Ga$_{3}$ZnPt$_{4}$Y$_{2}$ (space group P$\bar{4}$m2, No. 115) by LDA -> volume 17.5 Å³ per atom
SnCr$_{4}$S$_{8}$ (space group F$\bar{4}$3m, No. 216), spins tetrahedral by PBEsol -> largest spin moment on one atom 2.586 μB, energy relative to the parallel start 18.11 meV per Cr atom
Mg$_{2}$Sr$_{2}$SiGe (space group Pmc2$_{1}$, No. 26) by B3LYP -> onset of strong absorption (10 per μm) 2.030 eV, reflectance at 589 nm 46.23 %, extinction coefficient at 589 nm 0.709, refractive index at 193 nm 0.953, extinction coefficient at 193 nm 1.927
MnBa$_{2}$P$_{2}$O$_{8}$ (space group C2/m, No. 12), -0.8% biaxial strain in the (001) plane by HSE06 -> mean electron effective mass 0.87 electron masses
Ru$_{4}$AgIr$_{2}$ (space group Imm2, No. 44), at 4 GPa by r²SCAN -> lattice constant a 2.701 Å, lattice constant b 3.799 Å, lattice constant c 19.19 Å, density 15.12 g/cm³, mean distance to the nearest neighbour 2.647 Å, shortest distance from Ag to its first shell of neighbours 2.701 Å
Sn$_{6}$Au$_{3}$Pd (space group P3m1, No. 156) by SevenNet-0 (machine-learned potential) -> formation energy -0.26 eV per atom
ScCl$_{3}$ (space group Pmmn, No. 59), on the lattice of YCl3 by r2SCAN+D3(BJ) -> computed smallest direct gap 3.267 eV
Rb4NaLiB2P4 (space group Cm), on the lattice of K4NaLiB2P4 by GW (G0W0@HSE06) -> onset of strong absorption (10 per μm) 3.830 eV, reflectance at 589 nm 14.29 %, refractive index at 589 nm 2.215, extinction coefficient at 589 nm 0.000, refractive index at 193 nm 1.977, extinction coefficient at 193 nm 1.014